Computed values

r2SCAN gives Sr2Ir5B4 [Fmmm] (remark: metallic, and in good metals electrons carry most of the heat) a bulk over shear modulus of 1.79, a longitudinal sound speed of 5.23 km/s, a transverse sound speed of 2.96 km/s, a mean sound speed of 3.29 km/s, a Debye temperature of 402 K and a minimum lattice thermal conductivity of 1.0 W/(m K).
r2SCAN predicts that KPO3NH3 [P2_1/c] has a bulk over shear modulus of 1.97, a longitudinal sound speed of 5.17 km/s, a transverse sound speed of 2.85 km/s, a mean sound speed of 3.17 km/s, a Debye temperature of 413 K and a minimum lattice thermal conductivity of 1.2 W/(m K).
r²SCAN+rVV10 predicts that SbCl2F5 [P-1] has a bulk over shear modulus of 1.96, a longitudinal sound speed of 3.06 km/s, a transverse sound speed of 1.69 km/s, a mean sound speed of 1.88 km/s, a Debye temperature of 208 K and a minimum lattice thermal conductivity of 0.49 W/(m K).
r2SCAN predicts that CaTaRh [P4/nmm] (remark: metallic, and in good metals electrons carry most of the heat) has a bulk over shear modulus of 2.19, a longitudinal sound speed of 4.02 km/s, a transverse sound speed of 2.14 km/s, a mean sound speed of 2.39 km/s, a Debye temperature of 249 K and a minimum lattice thermal conductivity of 0.57 W/(m K).